Calculated properties

According to r²SCAN, an O atom (neighbours Ga at 1.88 Å (which has 4 O), Zn at 1.91 Å (5 O), In at 2.06 Å (5 O); 2.45 Å from the defect) at an O vacancy holding one H (charge -1; as H on metal; the missing O was bonded to 1 In, 1 Ga and 2 Zn; nearest metals Zn at 1.9 Å, Ga at 1.9 Å, In at 2.3 Å, Zn at 2.4 Å and Ga at 3.5 Å) in reduced-density amorphous InGaZnO4 (ρ = 5.53 g cm⁻³) (remark: not checked against measurements; a learned potential made the glass; it may ionize in a larger cell; metals trap two of the electrons, and in HSE06 such forms are almost never as stable as charge +1; without the cell's charged background, about 0.2 eV higher per unit of positive charge; with the core hole its sign may differ) has an initial-state O 1s core-level shift (CLS) from the mean O binding energy in the defect-free film of -0.55 eV and an initial-state O 1s core-level binding energy shift relative to the same atom in the defect-free structure of -0.72 eV.